DFT results

According to HSE, ZnV2O6 (C2/m) has a minimum vertical separation between the two lowest conduction bands near the CBM (HSE06, up to 5 eV) of 0.07 eV.

At the r²SCAN+rVV10 level, the (105) facet of PtY4Se3 (No. 139) shows an E_vac − E_F of 3.00 eV.

At the HSE level, BaNi4Sn12 (Im-3) shows a theoretical E_gap of 0.00 eV.

According to r²SCAN, InZnGeAs3 (No. 122) has a formation energy per atom of -0.26 eV atom⁻¹.

At the r²SCAN+rVV10 level, AlN (No. 216) shows a net magnetization of 0.00 Bohr magnetons per atom.

At the r²SCAN+U level, monoclinic WCoSr2O6 shows an OH* binding free energy ΔG_OH of -0.12 eV, an O₂ evolution overvoltage of 0.54 V, a Gibbs free energy change for converting adsorbed OH to adsorbed O of 1.76 eV and an absolute deviation of ΔG_O − ΔG_OH from 1.6 eV of 0.16 eV.

At the r²SCAN level, the (102) surface of CrO2 (Pnma) shows a surface energy per unit area of 0.82 J/m2.

According to r²SCAN, Zn3Cu2Sr (No. 63) has a formation energy per atom of -0.21 eV atom⁻¹.

According to r²SCAN+rVV10, the (100) facet of AuLa3O (No. 221) has a surface energy per unit area of 0.94 J/m2.

At the r²SCAN level, CdBeGe2P4 (No. 82) shows a crystal density of 4.08 g/cc, a decomposition energy ΔE_d (compound minus competing phases) of 44 meV/atom and a cohesive energy E_c of 3.48 eV atom⁻¹.

At the r²SCAN+rVV10 level, TaNbS4 (Pm) shows a formation energy per atom of -1.23 eV atom⁻¹.

According to r²SCAN+rVV10, ZnH4P2O4 (No. 51) has a formation energy per atom of -1.23 eV atom⁻¹.